First-principles data

Ni2Si in Pnma, solute Sb atoms, chemical potentials bounded by the elemental phases or spontaneous vacancy formation, competing compounds not considered | RPBE on r2SCAN geometries (remark: the same calculation in r2SCAN missed its lab check; this route is in doubt) | equilibrium activation energy Q for diffusion via Ni vacancies in the Ni-rich limit, measured from its lowest-energy site: 5.34 eV | activation energy for Ni-vacancy-mediated diffusion at equilibrium under Si-rich conditions, referenced to the most stable site: 2.26 eV
Ni2Al3 in P-3m1, solute Ca atoms, chemical potentials bounded by the elemental phases or spontaneous vacancy formation, competing compounds not considered | RPBE on r2SCAN geometries (remark: the same calculation in r2SCAN missed its lab check; this route is in doubt) | equilibrium activation energy Q for diffusion via Ni vacancies in the Ni-rich limit, measured from its lowest-energy site: 5.68 eV | activation energy for Al-vacancy-mediated diffusion at equilibrium under Ni-rich conditions, referenced to the most stable site: 2.29 eV | activation energy for Ni-vacancy-mediated diffusion at equilibrium under Al-rich conditions, referenced to the most stable site: 1.71 eV | equilibrium activation energy Q for diffusion via Al vacancies in the Al-rich limit, measured from its lowest-energy site: 3.28 eV